DFT results

compound & case & method & remark & ΔE(5 → 1, covered site) for segregation between atomic layers (negative if favourable) [eV] & segregation energy to a threefold site of the outermost atomic layer from the fifth (negative values favor segregation) [eV] & segregation energy E_seg in the third atomic layer relative to the fifth (negative if favourable) [eV] \\
\hline
H-covered GaN(000-1) & neutral As atom on N's site, H on three top atoms in four, 1.05 nm² cell & RPBE//r2SCAN+rVV10 & r2SCAN+rVV10 missed its lab check & -0.55 & -2.66 & -0.43 \\